crystal & symmetry & system & method & remark & result & measured \\
\hline
AlCo$_{2}$GaMn$_{2}$Ti$_{2}$ & P-4m2 & - & LDA & - & mean atomic volume 12 Å3/atom & - \\
Fe$_{5}$Si & P-3m1 & - & PBEsol+SOC & - & net magnetization 1.6 μB per atom & - \\
Al$_{2}$SSe$_{2}$ & I4$_{1}$md & - & TM & - & orientationally averaged effective hole mass (harmonic average) 0.523 m₀ & - \\
Al$_{4}$CoIr$_{2}$ & P4/mmm & - & MACE-MPA-0 (machine-learned potential) & - & single-crystal elastic constant C44 92.77 GPa; Poisson's ratio ν$_{H}$ in the Hill approximation 0.298; aggregate compressional wave velocity V$_{P}$ 5.611 km s⁻¹; v$_{t}$ (polycrystal) 3.008 km s⁻¹; Θ$_{D}$ (elastic) 409.4 K & - \\
Bi$_{4}$MgO$_{8}$ & P-1 & - & TM & - & orientationally averaged effective hole mass (harmonic average) 1.251 m₀; median ħω of optical transitions 5.067 eV & - \\
Mo$_{2}$NbTe$_{6}$ & C2/m & - & rev-vdW-DF2 & - & average distance from the Nb site to its 6 nearest neighbors 2.782 Å & - \\
C$_{6}$H$_{5}$FN$_{2}$ & P-1 & 6 GPa & r²SCAN+D3(BJ) & doubtful & effective mass of electrons 3.42 m₀ & - \\
CoLiNi$_{2}$ & P4/mmm & - & PBEsol & - & single-crystal elastic constant C12 19.11 GPa; single-crystal elastic constant C13 78.08 GPa; single-crystal elastic constant C33 138.4 GPa; single-crystal elastic constant C44 74.42 GPa; highest spin moment of any atom 1.581 Bohr magnetons; MAE (positive for easy axis) -0.019 meV per atom & - \\
C$_{20}$H$_{8}$N$_{2}$S$_{4}$ & P2$_{1}$ & 3 GPa & HSE12 & - & theoretical band gap E$_{g}$ 2.4 eV & - \\
AgCd$_{5}$ & I4/mcm & - & PET-MAD-S 1.6 (machine-learned potential) & - & enthalpy of formation 0.0 eV/atom & - \\
tetragonal barium molybdate(VI) & - & +3% uniaxial strain parallel to [100] & HSE06 & - & length of lattice vector c 12.68 Å; ρ$_{calc}$ 4.848 g cm⁻³; mean nearest-neighbour (NN) spacing 1.924 Å; minimum distance from Ba to its nearest neighbors 2.735 Å; longest Ba–neighbour distance in the first coordination sphere 2.835 Å; mean ε$_{trans}$ -1.073 % & unstrained BaMoO4 (I41/a): density = 4.975 g/cm³ (298 K); unstrained BaMoO4 (scheelite, I41/a): a = 5.56, c = 12.76 Å \\
WRu2Zn & P4/mmm & - & LDA & - & average DOS within approximately ±0.2 eV of the Fermi level 0.529 states/eV per atom; mean magnitude of the group velocity on the Fermi surface 3.916 10⁵ m/s & - \\
molybdenum(IV) selenide (MoSe$_{2}$) & C2/m & +0.75% (100) biaxial strain & r²SCAN+rVV10 & - & longest Mo–neighbour distance in the first coordination sphere 2.817 Å; out-of-plane strain normal to (100) -1.076 % & - \\
InTi$_{3}$ & P4/mmm & - & HISS & doubtful: the cell is unstable against strain in DFT & B$_{0}$ 127 GPa & - \\
Cd4Cu2S5O & C2/m & at 5 GPa & PBEsol & - & mean atomic volume 17 Å3/atom & - \\
AlIrO$_{4}$ & I4$_{1}$md & +2% uniaxial strain parallel to [110] & PBEsol & - & mean atomic volume 10 Å3/atom & - \\
AgBr$_{6}$K$_{2}$Mn & C2/m & ferromagnetic & PBEsol & - & net magnetization 0.4 μB per atom & - \\
Cu2Cr2O7 & C2/m & - & HSE06 & - & theoretical band gap E$_{g}$ 0.5 eV & - \\
LaOScTe$_{2}$ & P4/nmm & - & r²SCAN & - & average DOS within approximately ±0.2 eV of the Fermi level 0.237 states/eV per atom & - \\
P$_{2}$Rh$_{3}$ & P-4m2 & - & PBEsol & - & mean atomic volume 14 Å3/atom & - \\
ZrSnSi2O8 & I-4 & +1.5% biaxial strain in the (001) plane & LDA & - & effective mass of electrons 0.48 m₀ & - \\
AlGaTe$_{2}$ & Cm & - & HSE06+D3 & - & a-axis length 7.085 Å; lattice constant b 12.27 Å; length of lattice vector c 8.965 Å; ρ$_{calc}$ 4.664 g cm⁻³; mean nearest-neighbour (NN) spacing 2.564 Å; ∠(a, c) of the conventional cell 105.3 degrees & - \\
MoTe$_{6}$V$_{2}$ & P-1 & - & rVV10 & - & enthalpy of formation -0.2 eV/atom & - \\
hexagonal zinc telluride & P6$_{3}$mc & - & LDA & - & orientationally averaged effective hole mass (harmonic average) 0.228 m₀ & ZnTe (F-43m): hole mass = 0.6 m_e (300 K) \\
Ta2TiWCo8 & P-4m2 & - & LDA & doubtful: the result may owe much to the strain of another method's geometry & net magnetization 0.0 μB per atom & - \\
MnNi$_{2}$Pt & P4/mmm & - & PBEsol & - & ρ$_{calc}$ 12.62 g cm⁻³; mean nearest-neighbour (NN) spacing 2.576 Å; a-axis length 3.644 Å; length of lattice vector c 3.641 Å; average distance from the Mn site to its 12 nearest neighbors 2.576 Å & - \\
FeRu$_{7}$ & Fm-3m & - & SOGGA & - & mean atomic volume 13 Å3/atom & - \\
NbOBr3 & Aem2 & - & HSE06+D3 & - & theoretical direct band gap 3.142 eV; orientationally averaged effective hole mass (harmonic average) 2.782 m₀ & - \\
S$_{6}$SnTa$_{2}$ & P-1 & - & rVV10 & - & average DOS within approximately ±0.4 eV of the Fermi level 0.213 states/eV per atom; energy relative to the C2/m ordering 21.01 meV per atom & - \\
GaRu$_{2}$W & P4/mmm & - & HSE06 & doubtful: it includes the strain energy of another functional's geometry & enthalpy of formation -0.3 eV/atom & - \\
Co$_{3}$Ni$_{7}$ & Amm2 & +2% strain along the [100] axis, no transverse cell relaxation & PET-OMat-S (machine-learned potential) & - & strain energy per atom 3.473 meV per atom; axial stress under uniaxial loading (tensile positive) 5.120 GPa & - \\
V2ReS3Se3 & Cm & - & PBEsol & doubtful: it includes the strain energy of another functional's geometry & enthalpy of formation -0.8 eV/atom & - \\